Computed values

According to r2SCAN meta-GGA, AuS2ScSeSn(010) surface (Cmcm) (14.0 Å film) has a surface energy of 0.26 J/m².
At the optB86b-vdW level, the (010) surface of Ag3BiTe4 (Pmn21) (15.5 Å film) (remark: doubtful: it includes the strain energy of another functional's geometry) shows a surface energy of 0.28 J/m².
At the r2SCAN meta-GGA level, lanthanum orthoantimonate (LaSbO4) (C2/c) shows a formation energy of -2.54 eV per atom.
At the HSE06 hybrid DFT level, Al3As2InP2(010) surface (Cm) (8.0 Å film) shows a calculated smallest direct gap of 2.265 eV.
According to DFT (PBEsol), the (10-10) surface of Mg2MnPd3 (P-3m1) (7.6 Å film) (remark: not the ground state) has a magnetic moment of 0.73 μB per atom.
According to DFT (PBEsol), cesium fluorosilicate (Cs2SiF6) (Fm-3m) has an electron effective mass of 0.50 electron masses.
At the HSE06 hybrid DFT level, the (11-20) surface of TiNbC (R3m) (7.7 Å film) shows a work function of 3.10 eV.
According to TM, Al6Cu (I4/mmm) has a calculated band gap of 0.00 eV.
At the r2SCAN meta-GGA level, the (11-20) surface of cesium hexafluoroplatinate(IV) (Cs2PtF6) (P-3m1) (6.2 Å film) shows an ionization energy of 6.20 eV.
According to r2SCAN meta-GGA, As6Ca3HfSc2(010) surface (C2/m) (11.8 Å film) has an ionization energy of 4.20 eV.
According to HSE06 hybrid DFT, Sn_Ge in Ge2LaPd4 (P42/mnm) (1 in 8) has a substitution energy of 0.27 eV.
At the DFT (PBEsol) level, Al4NP3 (R3m) (remark: without LO-TO splitting) shows a highest zone-center phonon of 679 cm⁻¹.